r2SCAN predicts that La3MgAl8 (space group R3m) has a density ρ of 4.21 g cm⁻³.

r2SCAN predicts that tetragonal strontium cobalt germanide (SrCoGe3) (space group I4mm, tetragonal) has a C11 of 144 GPa, a C12 of 54.9 GPa, a C13 of 57.4 GPa, a C33 of 160 GPa, a C44 of 40.4 GPa and a C66 of 52.9 GPa.

r2SCAN predicts that monoclinic lanthanum ruthenium tin carbide (La2Ru2Sn2C) (space group C2/m, monoclinic) has an incompressibility of 89 GPa.

r2SCAN predicts that cubic K-Pt compound K2Pt (space group Fm-3m, cubic) has an electron effective mass of 0.52 m_e.

r2SCAN+rVV10 predicts that monoclinic C18H14N2O2S2 (space group P21/c, monoclinic) has a heat of formation of -0.1 eV per atom.

r2SCAN predicts that rhombohedral La-Ni-Zn compound La2Ni5Zn2 (space group R-3m, rhombohedral) has a 450 nm reflectance of 54 %, a 550 nm reflectance of 57 %, a 633 nm reflectance of 62 % and a 650 nm reflectance of 63 %.

r2SCAN gives tetragonal barium palladium silicide (BaPd4Si4) (space group I4/m, tetragonal) a CIE L* of 76, an a* of -1, a CIE 1976 b* coordinate of -3 and a C* of 3.

r2SCAN predicts that hexagonal cobalt tantalum sulfide (Co2Ta9S6) (space group P-62m, hexagonal) has a plasma energy ħω_p of 1.16 eV, a v_F,rms of 1.58 ×10⁵ m/s, a ρ·λ of 63.3 ×10⁻¹⁶ Ω m², a lowest free-carrier plasma energy of 0.95 eV, a largest principal plasma frequency of 1.49 eV and a resistivity × MFP along the best axis of 38.3 ×10⁻¹⁶ Ω m².